1. monoclinic CuC<sub>4</sub>N<sub>2</sub>H<sub>4</sub>Cl<sub>2</sub> [C2/m], at 1.5 GPa: r2SCAN+D4 largest spin moment on one atom 0.608 μB
2. rhombohedral MnCaSi<sub>2</sub>O<sub>6</sub> [R-3], -1% uniaxial strain along [11-20]: DFT-PBEsol largest spin moment on one atom 4.307 μB, energy relative to the unstrained cell 0.374 meV/atom, uniaxial stress, positive in tension -0.952 GPa
3. tetragonal MnCs<sub>2</sub>F<sub>2</sub>Cl<sub>4</sub> [I4/mmm]: r2SCAN+rVV10 largest spin moment on one atom 2.671 μB
4. RuAlCl6 [R-3m], +2% uniaxial strain along [0001]: rVV10 (remark: not the ground state) largest spin moment on one atom 0.750 μB, energy relative to the unstrained cell 2.384 meV/atom, uniaxial stress, positive in tension 1.283 GPa